First-principles data

compound; space group; system; method; remark; result
BeCu₂SiTe₄(001) slab; I4̄2m; terminated by half a layer of Cu over 2 Te; r²SCAN+rVV10; -; outer atoms move out from slab middle (Cu) -1.07 Å
NiSe₃SnTi; P2₁/m; -; r²SCAN+rVV10; -; "layer thickness between outermost nuclei 4.75 Å; layer spacing in the crystal 6.76 Å; shortest contact between layers 3.50 Å"
Ca2LaIr; Amm2; -; r²SCAN+rVV10; -; "states at Fermi level with spin-orbit coupling 0.49 per eV per atom; cohesive energy with spin-orbit coupling 4.17 eV/atom"
Ba6Pt2P; C2/m; -; r²SCAN+rVV10; -; "exfoliation energy 32.2 meV/Å²; exfoliation energy 196 meV/atom; layer states at Fermi level 0.55 per eV per atom; layer work function 2.65 eV; layer thickness between outermost nuclei 3.30 Å"
AgInSSe(111̄) slab; Cc; terminated by S over In and, on the other side, terminated by Ag over S; r²SCAN+rVV10; -; "mean surface energy 0.52 J/m²; mean tensile surface stress averaged over directions -0.1 N/m"
Al₂HgTe₄(001) slab; I4̄; terminated by half a layer of Al over 2 Te, from the bulk band edges; r²SCAN+rVV10; -; electron affinity 4.63 eV
trigonal F₆GeK₂; -; gallium substitutional on germanium; HSE06 hybrid DFT; further charges may be stable; "transition level above valence band (0/-1) 1.90 eV; transition level below conduction band (0/-1) 6.84 eV"
cubic GaN; -; nitrogen self-interstitial, at the defect's most favorable μ limit; r²SCAN with HSE06 band edges; -; formation energy with Fermi level in mid gap 5.59 eV
heterosite FeO₄P(110) slab; -; terminated by half a layer of O over Fe, half a layer of O and P; r²SCAN+U; -; calculated gap at face 2.06 eV
La2Pd2O5; P42/m; interstitial O; HSE06 hybrid DFT; further charges may be stable; "transition level above valence band (0/-1) 1.57 eV; transition level below conduction band (0/-1) 1.31 eV; transition level above valence band (-1/-2) 2.47 eV; transition level below conduction band (-1/-2) 0.41 eV"
Co₅LaP₃(130) slab; Cmcm; terminated by P (out of Co₂P) over half a layer of La, 2 Co, 2 Co (out of Co₂P) and 2 P; r2SCAN meta-GGA; -; tensile surface stress averaged over directions 0.6 N/m
ZnBr2; I41/acd; Al on Zn's site; r²SCAN+rVV10 with HSE06 band edges; -; "transition level above valence band (+1/-1) 3.60 eV; transition level below conduction band (+1/-1) 0.91 eV"
ε1-Cu₃Ge(100) slab; -; terminated by Cu₃Ge over Cu₃Ge; r2SCAN meta-GGA; -; tensile surface stress averaged over directions 4.1 N/m
GeMn₃Sn₂(101̄0) slab; P6/mmm; terminated by half a layer of MnGe over Sn; r2SCAN meta-GGA; -; surface energy 1.02 J/m2
BCuSSe; Cc; magnesium substitutional on copper; HSE06 hybrid DFT; -; "transition level above valence band (+1/-1) 2.01 eV; transition level below conduction band (+1/-1) 0.36 eV"
ilmenite-type MgO₃Si; -; silicon self-interstitial; r²SCAN with HSE06 band edges; -; "transition level above valence band (+1/0) 6.37 eV; transition level below conduction band (+1/0) 1.77 eV; transition level above valence band (0/-2) 7.00 eV; transition level below conduction band (0/-2) 1.14 eV"